DFT results

| compound | symmetry | system | functional | computed E_gap [eV] |
|---|---|---|---|---|
| HfO₆Sn₂ | P3̄1m, #162 | uniaxial strain ε = +2.4% along [0001] | r²SCAN+D3(BJ) | 3.82 |